| crystal | system | functional | remark | result |
|---|---|---|---|---|
| the gas-phase dissociative electron attachment e⁻ + PF2Br → PFBr + F⁻ | - | PBE0-D3(BJ)//ωB97X-D3(BJ) | not checked against measurements | E_th (thermochemical, 0 K) 1.84 eV |
| gaseous CHI3 | name: triiodomethane | B2GP-PLYP-D3(BJ)//ωB97X-D3(BJ) | - | ionization energy without geometry relaxation 8.95 eV |